Simulation summary

We ran ωB97X-D3(BJ) on the transition state of the gas-phase protolysis Al(CH3CH(CH3)O)(CH3)2 + CH3OH → Al(CH3O)(CH3)2 + CH3CH(CH3)OH (singlet path) and found that its breaking Al–O bond length is 1.87 Å, its Al-O Mayer bond order (breaking bond) is 0.67, its breaking H–O bond length is 1.22 Å, its H-O Mayer bond order (breaking bond) is 0.47, its Al-O distance (forming bond) is 1.88 Å and its Mayer bond order of the incipient Al···O bond is 0.65.